Calculated properties

OH adsorbed on Mo(110) with an Br precoverage of 5.3 nm⁻², cell cross-section 1.12 nm^2 | rev-vdW-DF2 | nearest surface Mo distance from adsorbate O: 2.12 Å | d_O–H of the adsorbed species: 0.97 Å
Hf(OMe)4 adsorbed on bare β-Mo2N(001), coverage 0.69 per nm², intact | vdW-DF2 (remark: the surface is metastable, as it has a lower form) | minimum O-Mo distance between adsorbate O and surface Mo: 2.23 Å